Calculated properties

TiSn3S7Se in Pm by rev-vdW-DF2 => enthalpy of formation -0.68 eV atom⁻¹
BaPd4Ge4 in I4/m by r2SCAN-L (remark: doubtful: it includes the strain energy of another functional's geometry) => enthalpy of formation -0.46 eV atom⁻¹
delta′-SrSiO3 in P21/c by r2SCAN => enthalpy of formation -3.25 eV atom⁻¹; vs lab value: SrSiO3 (C2/c): formation enthalpy -1633.9 kJ/mol, or -3.3868 eV/atom (298 K)
CaPb2SnS4 in P2/m by r2SCAN => enthalpy of formation -1.04 eV atom⁻¹
Ta6PdPt in Pm-3 by vdW-DF-cx => enthalpy of formation -0.29 eV atom⁻¹
Pd3Au2In2Sn in R3m by optB88-vdW (remark: doubtful: it includes the strain energy of another functional's geometry) => enthalpy of formation -0.18 eV atom⁻¹
Mg3Zn3Se4O2 in R32 by PBEsol => enthalpy of formation -0.94 eV atom⁻¹
Ta2Nb2SeS11 in Pm by LDA (remark: doubtful: it includes the strain energy of another functional's geometry) => enthalpy of formation -1.01 eV atom⁻¹